Computed values

Within r2SCAN+rVV10 with HSE06 band edges, the cubic BP(110)/cubic ZnS(110) heterojunction is found to have a band offset VBM(film) − VBM(substrate) of 1.86 eV and a band offset CBM(film) − CBM(substrate) of 0.406 eV.
Within r2SCAN+rVV10 with HSE06 band edges, the tetragonal InGaAs2(112) [zincblende (110)]/mullite-type Bi2Al4O9(100) heterojunction is found to have a band offset VBM(film) − VBM(substrate) of 2.59 eV and a band offset CBM(film) − CBM(substrate) of -0.710 eV.
the hexagonal GaN(11-20)/cubic ZnS(100) heterojunction was studied in r2SCAN+rVV10 with HSE06 band edges, where its band offset VBM(film) − VBM(substrate) equals 0.265 eV and its band offset CBM(film) − CBM(substrate) equals 0.0604 eV.
the orthorhombic CoAsS(010)/cubic AlP(110) heterojunction, fit 2 was studied in r2SCAN+rVV10 with HSE06 band edges, where its band offset VBM(film) − VBM(substrate) equals 0.283 eV and its band offset CBM(film) − CBM(substrate) equals -0.197 eV.
the zinc-blende ZnTe(110)/monoclinic SrBi2O4(100) heterojunction was studied in r2SCAN+rVV10 with HSE06 band edges, where its band offset VBM(film) − VBM(substrate) equals 2.07 eV and its band offset CBM(film) − CBM(substrate) equals 0.572 eV.
P4/nmm ThOS(001) on P63/mmc MoSe2(0001) was studied in r2SCAN+rVV10 with HSE06 band edges, where its band offset VBM(film) − VBM(substrate) equals -1.44 eV and its band offset CBM(film) − CBM(substrate) equals -0.991 eV.
the rhombohedral InSe(0001)/grossite CaAl4O7(100) heterojunction was studied in r2SCAN+rVV10 with HSE06 band edges, where its band offset VBM(film) − VBM(substrate) equals 1.41 eV and its band offset CBM(film) − CBM(substrate) equals -3.34 eV.
Pnma SrZnO2(001) on F-43m BP(111)B was studied in r2SCAN+rVV10 with HSE06 band edges, where its band offset VBM(film) − VBM(substrate) equals -2.68 eV and its band offset CBM(film) − CBM(substrate) equals -0.777 eV.
the ε-GaSe(0001)/rhombohedral MgAl2Se4(0001) heterojunction was studied in r2SCAN+rVV10 with HSE06 band edges, where its band offset VBM(film) − VBM(substrate) equals -0.0679 eV and its band offset CBM(film) − CBM(substrate) equals -0.246 eV.
Within r2SCAN+rVV10 with HSE06 band edges, the rhombohedral CdCN2(01-12)/ferroelectric orthorhombic ZrO2(110) heterojunction is found to have a band offset VBM(film) − VBM(substrate) of 1.58 eV and a band offset CBM(film) − CBM(substrate) of -0.319 eV.
the enargite-type Cu3PSe4(010)/trigonal ZrS2(0001) heterojunction was studied in r2SCAN+rVV10 with HSE06 band edges, where its band offset VBM(film) − VBM(substrate) equals 0.938 eV and its band offset CBM(film) − CBM(substrate) equals 0.338 eV.
Within r2SCAN+rVV10 with HSE06 band edges, the rhombohedral RbNdS2(10-14)/orthorhombic La4O4Se3(110) heterojunction (remark: 4f levels left out) is found to have a band offset VBM(film) − VBM(substrate) of -0.0603 eV and a band offset CBM(film) − CBM(substrate) of 0.786 eV.
Within r2SCAN+rVV10 with HSE06 band edges, the cubic SnF3(110)/hexagonal MoSe2(0001) heterojunction is found to have a band offset VBM(film) − VBM(substrate) of -2.55 eV and a band offset CBM(film) − CBM(substrate) of 0.0215 eV.
the orthorhombic Rh2O3(100)/hexagonal ZnO(11-20) heterojunction was studied in r2SCAN+rVV10 with HSE06 band edges, where its band offset VBM(film) − VBM(substrate) equals 1.14 eV and its band offset CBM(film) − CBM(substrate) equals 1.18 eV.
the tetragonal Ba2HfS4(110)/tetragonal CuInS2(101) heterojunction was studied in r2SCAN+rVV10 with HSE06 band edges, where its band offset VBM(film) − VBM(substrate) equals -0.790 eV and its band offset CBM(film) − CBM(substrate) equals -0.356 eV.
Within r2SCAN+rVV10 with HSE06 band edges, Fm-3m CaS(100) on Fm-3m SrF2(110) is found to have a band offset VBM(film) − VBM(substrate) of 5.15 eV and a band offset CBM(film) − CBM(substrate) of -0.520 eV.
the half-Heusler LiAlSi(110)/hexagonal MoSe2(0001) heterojunction was studied in r2SCAN+rVV10 with HSE06 band edges, where its band offset VBM(film) − VBM(substrate) equals 1.08 eV and its band offset CBM(film) − CBM(substrate) equals 0.145 eV.
the β-FeSi2(010)/tetragonal CdAs2(100) heterojunction was studied in r2SCAN+rVV10 with HSE06 band edges, where its band offset VBM(film) − VBM(substrate) equals 0.467 eV and its band offset CBM(film) − CBM(substrate) equals 1.18 eV.
Within r2SCAN+rVV10 with HSE06 band edges, the orthorhombic Ba2ZnBi2(010)/cubic Rb2TeCl6(100) heterojunction is found to have a band offset VBM(film) − VBM(substrate) of 3.33 eV and a band offset CBM(film) − CBM(substrate) of 0.282 eV.
the rhombohedral YI3(0001)/trigonal SrMg2Sb2(0001) heterojunction was studied in r2SCAN+rVV10 with HSE06 band edges, where its band offset VBM(film) − VBM(substrate) equals -2.77 eV and its band offset CBM(film) − CBM(substrate) equals -0.685 eV.
the hexagonal Na3P(10-11)/orthorhombic KO(110) heterojunction was studied in r2SCAN+rVV10 with HSE06 band edges, where its band offset VBM(film) − VBM(substrate) equals 1.77 eV and its band offset CBM(film) − CBM(substrate) equals -1.31 eV.
Within r2SCAN+rVV10 with HSE06 band edges, the trigonal SnSe2(0001)/cubic Si(111) heterojunction is found to have a band offset VBM(film) − VBM(substrate) of -0.303 eV and a band offset CBM(film) − CBM(substrate) of -0.150 eV.
Within r2SCAN+rVV10 with HSE06 band edges, P42/mnm MgF2(101) on Pnma Ca2GeO4(100) is found to have a band offset VBM(film) − VBM(substrate) of -2.91 eV and a band offset CBM(film) − CBM(substrate) of 1.27 eV.
the cubic LiI(110)/β-Mg2V2O7(001) heterojunction was studied in r2SCAN+rVV10 with HSE06 band edges, where its band offset VBM(film) − VBM(substrate) equals 2.57 eV and its band offset CBM(film) − CBM(substrate) equals 3.31 eV.
Within r2SCAN+rVV10 with HSE06 band edges, the hexagonal AcBr3(10-11)/tetragonal BaTiO3(100) heterojunction is found to have a band offset VBM(film) − VBM(substrate) of 0.628 eV and a band offset CBM(film) − CBM(substrate) of 2.27 eV.
C2/c SrGeO3(100) on Pnma MoO3(100), fit 2 was studied in r2SCAN+rVV10 with HSE06 band edges, where its band offset VBM(film) − VBM(substrate) equals 1.93 eV and its band offset CBM(film) − CBM(substrate) equals 4.00 eV.
Within r2SCAN+rVV10 with HSE06 band edges, R-3m Ba2NF(01-12) on P-3m1 CaMg2Bi2(0001), fit 2 is found to have a band offset VBM(film) − VBM(substrate) of -0.265 eV and a band offset CBM(film) − CBM(substrate) of 1.00 eV.
Within r2SCAN+rVV10 with HSE06 band edges, I-42d AgGaTe2(101) on Cmcm CaSO4(100) is found to have a band offset VBM(film) − VBM(substrate) of 3.88 eV and a band offset CBM(film) − CBM(substrate) of -3.28 eV.
Within r2SCAN+rVV10 with HSE06 band edges, Cmc21 Si2N2O(110) on I4/mmm SrO2(001) is found to have a band offset VBM(film) − VBM(substrate) of 0.676 eV and a band offset CBM(film) − CBM(substrate) of 2.62 eV.
Within r2SCAN+rVV10 with HSE06 band edges, the rhombohedral CuFeO2(01-12)/tetragonal SrHCl(001) heterojunction is found to have a band offset VBM(film) − VBM(substrate) of 0.957 eV and a band offset CBM(film) − CBM(substrate) of -2.37 eV.
Within r2SCAN+rVV10 with HSE06 band edges, the orthorhombic ScAlO3(001)/cubic Y2O3(110) heterojunction is found to have a band offset VBM(film) − VBM(substrate) of 0.128 eV and a band offset CBM(film) − CBM(substrate) of 0.985 eV.
Within r2SCAN+rVV10 with HSE06 band edges, the cubic CaO(100)/pyrochlore Ca2Ta2O7(100) heterojunction is found to have a band offset VBM(film) − VBM(substrate) of 0.383 eV and a band offset CBM(film) − CBM(substrate) of 1.98 eV.